We ran GW (G0W0 from r²SCAN) on natisite-type lithium titanosilicate and found that its calculated electronic band gap is 6.42 eV.
When platinum rhodium oxide (PtRh₂O₄) (P2₁/c) is calculated with r2SCAN meta-GGA, the ΔH_f is -0.70 eV/atom.